DFT results

Compound & Symmetry & Case & Functional & Enthalpy of formation [eV per atom] \\
\hline
monoclinic Bi2 Ta1 & C2/m, #12 & - & DFT-r2SCAN & 0.21 \\
hexagonal Ni2 Sb1 Te2 & P6$_3$/mmc, #194 & - & DFT-r2SCAN & -0.27 \\
Pd5AgSe & P4/mmm & - & r2SCAN+rVV10 & -0.14 \\
hexagonal Pt1 Te1 & P6$_3$/mmc, #194 & - & r2SCAN+rVV10 & -0.18 \\
LiYAl2 & Fm-3m & - & DFT-r2SCAN & -0.23 \\
orthorhombic Ir2 La1 P2 Y1 & Imm2, #44 & - & DFT-r2SCAN & -1.31 \\
tetragonal Ag2 La1 Pd1 Y2 & P4/mmm, #123 & - & DFT-PBEsol & -0.48 \\
trigonal I6 Li2 Th1 & P-31m, #162 & - & r2SCAN+rVV10 & -1.36 \\
tetragonal perovskite RbTaO$_3$ & P4mm, #99 & - & DFT-r2SCAN & -2.83 \\
orthorhombic O6 Sn2 Zr1 & Pnnm, #58 & - & DFT-r2SCAN & -2.47 \\
InAlF4 & C2/c & - & r2SCAN+rVV10 & -3.21 \\
monoclinic Cl3 Li6 P1 & C2/m, #12 & - & DFT-r2SCAN & -1.51 \\
Ra3Mg2Hg & P4/mmm & - & DFT-PBEsol & -0.15 \\
TiGeO4 & Pnc2 & - & DFT-r2SCAN & -2.54 \\
hexagonal Ca1 Na1 Sb1 & P-62m, #189 & - & r2SCAN+rVV10 & -0.96 \\
orthorhombic B4 Rh3 Tc4 & Fmmm, #69 & - & DFT-r2SCAN & -0.14 \\
rhombohedral Bi2 Br2 Ca1 & R-3m, #166 & - & rev-vdW-DF2 & -1.20 \\
hexagonal Cu1 Ge1 Nd3 O7 & P6$_3$, #173 & - & DFT-r2SCAN & -2.83 \\
monoclinic Mo1 O12 Ti3 Y2 & P2$_1$/c, #14 & - & DFT-r2SCAN & -3.28 \\
Na2AuBi & P63/mmc & - & r2SCAN+rVV10 & -0.37 \\
Sr2OF2 & P3m1 & - & DFT-r2SCAN & -3.63 \\
hexagonal Ca1 Cd1 Ge1 & P-62m, #189 & - & DFT-r2SCAN & -0.58 \\
hexagonal Cd1 Pd3 Tl2 & P6/mmm, #191 & no spin & DFT-r2SCAN & -0.27 \\
monoclinic Be1 F6 Ge2 & C2, #5 & - & r2SCAN+rVV10 & -2.57 \\